Simulation summary

When InScO2 [R-3m] is calculated with PBEsol, the softest optical mode frequency at q = 0 (negative if unstable) is 97.14 1/cm. When Sc2CH2 [P-3m1] (biaxial ε∥ = +0.5%, (0001) plane) is calculated with HSE06, the softest optical mode frequency at q = 0 (negative if unstable) is 215.8 1/cm. When NaIn3P2Te2 [P-4m2] is calculated with r2SCAN, the softest optical mode frequency at q = 0 (negative if unstable) is 25.55 1/cm. When Si3Ge3N8 [R-3m] (in the Zr3Si3N8 lattice) is calculated with HISS+SOC, the softest optical mode frequency at q = 0 (negative if unstable) is 173.7 1/cm.